| crystal | case | functional | remark | result |
|---|---|---|---|---|
| gas-phase formation of Al(C₂H₅)(CH₃)₂ and Al(C₂H₅)₂Cl from Al(CH₃)₂Cl and Al(C₂H₅)₃ via ligand exchange | - | r2SCAN-D4//ωB97X-D3(BJ) | not checked against measurements | Δ_rH(298 K) -1.1 kJ/mol |
| SiHCl3 adsorbed on Ru(0001), with a full layer of H in fcc hollows | coverage 0.99 per nm², intact | r2SCAN+rVV10 | - | adsorbate charge state from Bader charge analysis (net charge, electron gain negative) -0.01 e; ΔΦ -0.35 eV |